First-principles data

We ran r²SCAN+rVV10 on a cubic ZnO (100) slab model (rock salt, Fm-3m, 8 cation layers, no substrate) (without adsorbed species) (remark: not checked against measurements) and found that its average surface M–O_5c bond length is 2.13 Å and its mean net Bader charge of surface O coordinated to 5 metal atoms is -1.29 e.
We ran r²SCAN+rVV10 on a free-standing (100) film of 8 cation layers cut from rock salt (Fm-3m) MgO (2×2 cell, with 4 H2O taken up on each face per 35 Å² cell) (remark: not checked against measurements) and found that its average surface M–O_5c bond length is 2.06 Å, its mean net Bader charge of surface O coordinated to 5 metal atoms is -1.65 e, its average M–OH bond length for surface OH coordinated to 1 cation is 2.09 Å, its avg. OH Bader charge (at the surface, bound to 1 cation) is -0.75 e, its mean cation–OH bond distance for 5-fold coordinated OH at the surface is 2.19 Å and its mean Bader charge q<sub>B</sub> of surface OH species shared by 5 metal centres is -0.89 e.